First-principles data

CsFO₃Te (P2₁/c) was studied in an optimally tuned hybrid with spin-orbit coupling, where its calculated E_gap equals 6.10 eV.

Ca9Cd2CoZr12O36 (P1) was studied in DFT-r2SCAN, where its shear modulus equals 58 GPa and its E-modulus equals 154 GPa.

Within an optimally tuned hybrid (PBE-based), GeO₆Ta₂ (Cc) is found to have an optimally tuned αSR of 30.8 % and a spread of the WF selected for tuning of 3.10 Å².

Ga₂MgNi (Cmcm) was studied in DFT-HSE06, where its calculated E_gap equals 0.00 eV.